First-principles data

Y on Al's site next to interstitial O in α-Al2O3 [R-3c] (charge +1, spin 1/2, about C1 symmetry, nucleus: Al with 6 O at 1.77 to 1.96 Å, 1.79 Å from the atom with the most spin) was studied in DD-PBE0 on HSE06 geometries, where its ²⁷Al quadrupolar coupling constant equals -9.31 MHz and its spin density integrated over the atom's Voronoi cell equals -0.004 electrons. Aluminum-site manganese (Mn_Al) in aluminum nitride (charge 0, spin 2, about C3v symmetry, nucleus: Al with 4 N at 1.86 to 1.90 Å, 3.13 Å from the atom with the most spin, mean of 6 alike) was studied in r2SCAN on HSE06 geometries, where its ²⁷Al quadrupolar coupling constant equals 2.28 MHz and its spin density integrated over the atom's Voronoi cell equals 0.013 electrons.